DFT results

Formula, Space group, System, Theory, Remark, Result
hexagonal AgGeYb, No. 189, -, GGA-PBEsol, -, energy of formation -0.56 eV per atom
monoclinic AgBiNi3Sn2, No. 8, "(010) surface plane, 6.3 Å thick layer", PET-OMat-S (machine-learned potential), -, surface energy 0.85 J/m²
hexagonal IrLi2Si3, No. 194, "(10-10) surface plane, 12.9 Å thick layer", HSE06, -, density of states within about 0.2 eV of the Fermi level 0.173 states/eV per atom
tetragonal Ag2Pd, No. 139, "(001) surface plane, 17.8 Å thick layer", r²SCAN, -, density of states within about 0.2 eV of the Fermi level 0.338 states/eV per atom
SrRhGa3, I4mm, "(100) surface, 8.7 Å film", HSEsol, doubtful: it includes the strain energy of another functional's geometry, surface energy 0.99 J/m²
monoclinic IrPTe, No. 14, "(001) surface plane, 12.1 Å thick layer", N12-SX, -, ionization potential 4.88 eV
Cs2FeF6, P-3m1, "(11-20) surface, 9.1 Å film", HSE06, -, net moment 0.44 μB per atom
NiCu3, P4/mmm, "(110) surface, 7.1 Å film", PET-OMat-S (machine-learned potential), -, surface energy 1.82 J/m²
Ge4MoW, -, "(110)-oriented film, thickness: approx. 9 Å", r²SCAN, -, density of states within about 0.2 eV of the Fermi level 0.565 states/eV per atom
rhombohedral AlF6Ir, No. 148, "Ru atom occupying an Ir lattice site, 1 out of 4", PBEsol+SOC, doubtful, "net spin moment of the cell 0.180 μB; largest spin moment on one atom 0.146 μB; largest orbital moment on one atom, in size 0.323 μB"
cubic CuF6Fr2, No. 225, "neutral native F interstitial, 36-site supercell", r²SCAN, -, largest spin moment on one atom 0.585 μB
kesterite-type CZTS, -, "Ni atom occupying a Zn lattice site, 1 out of 4", HSE06, -, substitution energy 1.12 eV
monoclinic CrFO4P, No. 15, "N atom occupying an O lattice site (site 1 of 2), 1 out of 16", r²SCAN, -, calculated gap between filled and empty levels 0.184 eV
monoclinic BeCuGaSe3, No. 8, "(010) surface plane, 3.8 Å thick layer", HSE06, -, calculated band gap 2.76 eV
trigonal AsGa4NP2, No. 156, "neutral native Ga interstitial, pure-element reservoirs, 32-atom supercell", r²SCAN, doubtful: a reported test of magnetic order or of stability may not show what is said of it, defect formation energy 0.92 eV
monoclinic Ge7Si6Sn3, No. 8, "P atom occupying a Ge lattice site (site 2 of 7), 1 out of 14", r²SCAN, doubtful, substitution energy 0.33 eV